At the r2SCAN, against HSE06's band edges level, a substitutional Co impurity at the Sn site (Co_Sn) in rutile SnO2 shows a defect's donor level, below the conduction-band bottom of 2.05 eV, a defect's acceptor level, above the valence-band top of 1.99 eV, a defect's deepest level, from the nearer band edge of 0.85 eV, a peak of the defect's emission of 1.54 eV and a defect's classical barrier to capture of 1.18 eV.

According to a hydrogen-like model (on r2SCAN's band mass), interstitial Cu in Mg2C (space group Fm-3m) (remark: a hydrogen-like estimate) has a defect's donor level, below the conduction-band bottom of 0.02 eV and a defect's deepest level, from the nearer band edge of 0.02 eV.